DFT results

Within GGA-PBE, In3GaS6 (space group R3, no. 146) is found to have a shear modulus (Hill average) of 22.44 GPa, a Young's modulus (Hill average) of 61.04 GPa, an elastic constant C11 of 116.9 GPa, an elastic constant C12 of 68.10 GPa and an elastic constant C13 of 44.83 GPa. HfTaSe4 (space group P2/m, no. 10) (+1.2% (100) biaxial strain) was studied in PBE+D3(BJ), where its density of states within about 0.2 eV of the Fermi level equals 0.358 states/eV per atom, its energy relative to the unstrained cell equals 3.095 meV/atom and its mean in-plane stress, positive in tension equals 1.785 GPa. HfVTe4 (space group P2/m, no. 10) was studied in HSEsol, where its net magnetic moment equals 0.27 μB per atom. Within PBE+D3(BJ), AlB7N8 (space group Cm, no. 8) is found to have a mean electron effective mass of 1.08 electron masses.